First-principles data

Q: What does r2SCAN give for HfRhPtIn in I-4m2, tetragonal?
A: The unit cell dimension a is 4.234 Å, the lattice parameter c is 7.598 Å, the mass density is 14.42 g cm⁻³, the average nearest-neighbor distance ⟨dNN⟩ is 2.844 Å and the minimum distance between any two atoms is 2.844 Å.

Task: estimate the PBEsol result for the BaI₄ (010) surface in P-1, triclinic (film 15.7 angstroms in thickness).
Answer: IP 5.82 eV

Q: What does PBEsol give for the ScNbCo₂ (110) surface in P4/mmm, tetragonal (film 8.6 angstroms in thickness)?
A: The work function is 3.90 eV.

Task: estimate the r2SCAN result for Y2PdCuAl4 in Amm2.
Answer: unit cell dimension a 6.824 Å, unit-cell parameter b 4.245 Å and lattice parameter c 10.23 Å